Simulation summary

Ti3TaC4 (Pm-3m) by GGA-PBEsol => bulk resistivity at room temperature 13 μΩ-cm
Hf2ZrHgB4 (P-6m2) by r²SCAN => bulk resistivity at room temperature 10 μΩ-cm
RbPdP (P4/nmm) by r²SCAN (remark: relaxed again to a c axis 7% longer than its try's) => bulk resistivity at room temperature 74 μΩ-cm
LiPdCu4 (Cmmm) by r²SCAN => bulk resistivity at room temperature 3 μΩ-cm
ZrBeSi (P-6m2) by GGA-PBEsol => bulk resistivity at room temperature 13 μΩ-cm
CaCuZn3Al (P-6m2) by r²SCAN => bulk resistivity at room temperature 15 μΩ-cm
YAg2 (I4/mmm) by GGA-PBEsol => bulk resistivity at room temperature 11 μΩ-cm
ScTa2C3 (P-3m1) by GGA-PBEsol => bulk resistivity at room temperature 20 μΩ-cm